DFT results

Crystal & Symmetry & Case & Theory & Result \\
\hline
tetragonal HfO2 & - & +2% biaxial strain parallel to (001) & CHGNet 0.3.0 (machine-learned potential) & energy relative to the unstrained cell 14.65 meV/atom; mean in-plane stress, positive in tension 10.04 GPa \\
Pb8Cd2S5Te5 & Cm & +1% uniaxial strain along [100] & DFT-PBE & energy relative to the unstrained cell 0.420 meV/atom; uniaxial stress, positive in tension 0.471 GPa \\
trigonal Ba3Si6N2O12 & P-3 & +2% axial strain in the [1-100] direction & DFT-PBEsol & energy relative to the unstrained cell 1.939 meV/atom; uniaxial stress, positive in tension 2.452 GPa \\
gray tin (Sn) & - & +1% (111) biaxial strain, out-of-plane dimension fixed & GFN1-xTB (tight binding) & energy relative to the unstrained cell 2.983 meV/atom; mean in-plane stress, positive in tension 1.312 GPa \\